Q: What does PBEsol+U+V (U and V by linear response) give for cubic spinel cobalt ferrite (element: Fe)?
A: The largest atomic magnetic moment from PBEsol+U+V is 3.96 μB.

Task: estimate the PBEsol+U+V (U and V by linear response) result for B-phase vanadium dioxide (element: V).
Answer: largest atomic magnetic moment from PBEsol+U+V 0.86 μB